DFT results

PET-OMat-S (machine-learned potential) run on Ga4AlInN6 (space group Cmmm), +1.6% uniaxial strain along [001] (remark: without LO-TO splitting) finished: maximum zone-center phonon frequency (no LO-TO splitting) = 656 cm^-1